Calculated properties

* Ti at the Σ5 (210)[001] symmetric tilt grain boundary in fcc Al, substituting for Al, 5.61 solute atoms per nm²: DFT (r2SCAN) (remark: the solute changed the boundary's structure) minimum Ti-Al distance 2.72 Å, dilation normal to the GB plane relative to the clean GB -0.20 Å